DFT results

Task: estimate the revPBE+U+D4 result for Mg3ZnO4 (space group Pm-3m) (remark: doubtful).
Answer: hole effective mass (harmonic mean over directions) 0.998 m_e